r²SCAN gives a (11-20)-oriented surface of HgBiAs (space group P3m1) (8.2 Å thick film) a specific surface energy of 0.2 J/m2.

PBEsol predicts that VWO5 (space group P1) has an average DOS within approximately ±0.4 eV of the Fermi level of 0.256 states/eV per atom, a spin polarization P close to the Fermi level of 72.33 % and a maximum local spin moment of 0.692 μ_B.

PET-MAD-S 1.6 (machine-learned potential) predicts that a (110)-oriented surface of La5YAg4 (space group P4/mmm) (10.6 Å thick film) has a specific surface energy of 0.8 J/m2.

TM predicts that TlInSe (space group C2/m) has a calculated band gap of 0.0 eV.